Simulation summary

GaAs (gallium(III) arsenide), Ga_As–O_As center, charge state -1 by r2SCAN meta-GGA (remark: such values missed their lab check, which had only other elements; one k-point can split like atoms by about 0.3 eV) -> initial-state Ga 2p binding-energy shift from the perfect crystal (one atom 1.8 Å from the defect's centre) -0.46 eV, initial-state Ga 2p binding-energy shift from the perfect crystal (one atom 2.2 Å from the defect's centre) -2.17 eV, initial-state Ga 2p binding-energy shift from the perfect crystal (mean over 2 atoms 2.8 Å from the defect's centre) 0.43 eV, initial-state Ga 2p binding-energy shift from the perfect crystal (mean over 2 atoms 3.2 Å from the defect's centre) -1.00 eV, initial-state Ga 2p binding-energy shift from the perfect crystal (one atom 3.9 Å from the defect's centre) 0.49 eV, initial-state Ga 2p binding-energy shift from the perfect crystal (one atom 4.4 Å from the defect's centre) -0.79 eV